First-principles data

Q: What does r²SCAN ΔSCF give for S on Si's site next to S on Si's site in diamond cubic Si (space group Fd-3m) (charge 0, atom: Si with 1 S at 2.30 Å and 3 Si at 2.33 to 2.35 Å, 2.3 Å from the defect) (remark: such values missed their lab check; one k-point can split like atoms by about 0.3 eV; the frozen core may make Si's shifts 10 to 20% too large; less sure, as charge may have moved towards the hole)?
A: The core-level Si 2p binding-energy shift (relative to the perfect crystal) is 0.35 eV and the final-state (screening) part of the Si 2p shift (relative to the perfect crystal) is -0.35 eV.

Task: estimate the HSE06 ΔSCF result for a Si atom (bonded to 4 Si at 2.34 to 2.37 Å; 3.9 Å from the defect's centre; 8.8 Å into the Si from the interface) at a Si vacancy (charge 0; 8.8 Å into the Si from the interface) in a stack of atomistic model 3 of SiO2 on the (001) surface of silicon (remark: atoms' shifts narrowly missed their lab check; one small model of the interface; the frozen core made Si's shifts 12% too large in test molecules).
Answer: core-level Si 2p binding-energy shift (relative to the same atom without the defect) -0.11 eV